Computed values

| crystal | symmetry | case | theory | result | expt. |
|---|---|---|---|---|---|
| In₄N₂PAs | I4̄ | +1.5% biaxial strain in the (001) plane | DFT-PBEsol | lowest optical phonon at the zone centre (negative if imaginary) 69.38 cm⁻¹ | - |
| InGa₄As₅ | I4̄m2 | - | hybrid DFT (HSE06) | calculated smallest direct gap 1.032 eV | Ga0.8In0.2As (alloy, F-43m): band gap = 1.13 eV (film, 300 K, direct; epitaxial single crystal on (100) GaAs, n = 1e17-1e18 cm-3, electroreflectance) |